First-principles data

HSE06-D3(BJ)//r²SCAN+rVV10 run on amorphous HfO2 with 6.7 OH per nm², tris(cyclopentadienyl)lanthanum adsorbed on a full inhibitor layer of aniline (bound by aniline + OH* → C6H6N* + H2O; 4.2 per nm²), less one molecule per cell,, 1.19 nm² cell (remark: not checked against measurements; one patch of a glass that a learned potential made) finished: molecular adsorption energy (negative if bound) = -1.15 eV
optB88-vdW//r²SCAN+rVV10 run on pristine W(110), MoOCl4 adsorbed on a full inhibitor layer of aniline (bound by aniline → C6H6N* + ½ H2; 2.7 per nm²), less one molecule per cell,, 1.48 nm² supercell (remark: not checked against measurements) finished: molecular adsorption energy (negative if bound) = -5.51 eV
r²SCAN+rVV10 run on pristine Ru(0001), bis(ethylcyclopentadienyl)ruthenium adsorbed on a full inhibitor layer of (diethylamino)trimethylsilane (bound by SiMe3(NEt2) → SiC7H18N* + ½ H2; 1.9 per nm²), 1.57 nm² supercell (remark: not checked against measurements) finished: molecular adsorption energy (negative if bound) = -0.66 eV
optB88-vdW//r²SCAN+rVV10 run on amorphous Al₂O₃ at an OH density of 7.2 nm⁻², with the O-Ru(C₅H₅)* product of RuCp2 + O-H* → O-Ru(C₅H₅)* + CpH, H2 adsorbed, 1.11 nm² supercell (remark: not checked against measurements; a bond of the adsorbed molecule is much longer than in the gas; one patch of a glass that a learned potential made; the slab has a lower form) finished: molecular adsorption energy (negative if bound) = -0.12 eV
rev-vdW-DF2//r²SCAN+rVV10 run on a-Ta₂O₅ (4.7 OH/nm²), tetrakis(dimethylamido)hafnium adsorbed on a full inhibitor layer of bis(dimethylamino)dimethylsilane (bound by SiMe2(NMe2)2 + H* → SiC4H12N* + C2H7N; 3.1 per nm²), 1.27 nm² supercell (remark: not checked against measurements; one patch of a glass that a learned potential made; the slab has a lower form) finished: molecular adsorption energy (negative if bound) = -0.60 eV
r²SCAN+rVV10 run on wurtzite CoO(0001) with 5.7 bridging OH per nm² (a model of native cobalt oxide), H2O adsorbed on a full inhibitor layer of butylphosphonic acid (bound by BuPO3H2 → PC4H10O3* + H*; 2.8 per nm²), 1.40 nm² supercell (remark: this method missed its lab check on layers' densities and losses; includes a rearrangement of the surface) finished: molecular adsorption energy (negative if bound) = -0.48 eV
optB88-vdW//r²SCAN+rVV10 run on TiN(100) (clean surface), tricarbonyl(1,3-cyclohexadiene)ruthenium adsorbed on a full inhibitor layer of aniline (bound by aniline → C6H6N* + ½ H2; 4.5 per nm²), less one molecule per cell,, 1.78 nm² supercell (remark: not checked against measurements) finished: molecular adsorption energy (negative if bound) = -0.76 eV
HSE06-D3(BJ)//r²SCAN+rVV10 run on a-SiO₂ (4.1 OH/nm²), hydridodimethylaluminium adsorbed, 1.45 nm² supercell (remark: not checked against measurements; one patch of a glass that a learned potential made; the slab has a lower form) finished: molecular adsorption energy (negative if bound) = -1.37 eV
HSE06-D3(BJ)//r²SCAN+rVV10 run on amorphous Si3N4 with 4.3 NH2 and 4.3 NH per nm², H2O adsorbed on a full inhibitor layer of 1,2,4-triazole (bound by triazole + NH2* → C2H2N3* + NH3; 3.4 per nm²), 1.16 nm² cell (remark: r2SCAN+rVV10 missed its lab check on layers' densities and losses; one patch of a glass that a learned potential made; the slab has a lower form) finished: molecular adsorption energy (negative if bound) = -0.68 eV
RPBE//r²SCAN+rVV10 run on bare cubic TaN(100), distorted, bis(ethylbenzene)molybdenum adsorbed, 1.54 nm² supercell (remark: not checked against measurements; a structure isn't fully relaxed; its electronic state is in doubt; the adsorbed molecule has a nearly broken bond; the ideal slab's distortion is peculiar to this cell) finished: molecular adsorption energy (negative if bound) = 1.28 eV
r²SCAN+rVV10 run on pristine Cu(111), tricarbonyl(1,3-cyclohexadiene)ruthenium adsorbed on a full inhibitor layer of acetylacetone (enol) (bound by Hacac → C5H7O2* + ½ H2; 2.7 per nm²), less one molecule per cell,, 1.48 nm² supercell (remark: not checked against measurements; the inhibitors move aside, over an unknown barrier) finished: molecular adsorption energy (negative if bound) = -1.30 eV
RPBE//r²SCAN+rVV10 run on pristine Si–Co–Si trilayer-terminated CoSi₂(111), MoCl5 adsorbed, 1.10 nm² supercell (remark: not checked against measurements; a lower, reacted state exists) finished: molecular adsorption energy (negative if bound) = -0.80 eV
rev-vdW-DF2//r²SCAN+rVV10 run on pristine Co(0001), MoO2Cl2 adsorbed on a full inhibitor layer of butylphosphonic acid (bound by BuPO3H2 → PC4H10O3* + ½ H2; 5.4 per nm²), less one molecule per cell,, 1.47 nm² supercell (remark: not checked against measurements; it binds more strongly between the inhibitors) finished: molecular adsorption energy (negative if bound) = -0.67 eV
r²SCAN+rVV10 run on amorphous WO₃ slab with a surface OH density of 4.1 per nm², modeling the native oxide on tungsten, H2O adsorbed on a full inhibitor layer of butylphosphonic acid (bound by BuPO3H2 + OH* → PC4H10O3* + H2O; 1.4 per nm²), 1.46 nm² supercell (remark: this method missed its lab check on layers' densities and losses; one patch of a glass that a learned potential made) finished: molecular adsorption energy (negative if bound) = -0.65 eV
ωB97M-V//r²SCAN+rVV10 run on Si(100)(2×1) saturated with one OH/H pair per dimer (all OH on one side of the row), tetrakis(dimethylamido)hafnium adsorbed on a full inhibitor layer of (dimethylamino)trimethylsilane (bound by SiMe3(NMe2) + H* → SiC3H9* + C2H7N; 3.4 per nm²), less one molecule per cell,, 1.18 nm² supercell (remark: not checked against measurements) finished: molecular adsorption energy (negative if bound) = -0.94 eV
r²SCAN+rVV10 run on Si0.5Ge0.5(100), with OH on each dimer's Si and H on its Ge, on alternate sides of the row, tricarbonyl(trimethylenemethane)ruthenium adsorbed on a full inhibitor layer of (dimethylamino)trimethylsilane (bound by SiMe3(NMe2) + H* → SiC3H9* + C2H7N; 3.3 per nm²), less one molecule per cell,, 1.22 nm² cell (remark: not checked against measurements; one random arrangement of the alloy) finished: molecular adsorption energy (negative if bound) = -0.57 eV